{"compound": "NiW2S6", "space_group": "P-3m1", "method": "HSE06", "theoretical Eg^dir [eV]": 1.47}
{"compound": "ordered Na4.5Li1.5Fe3P4O16", "space_group": "R3, no. 146", "method": "r²SCAN+U", "theoretical Eg^dir [eV]": 3.23}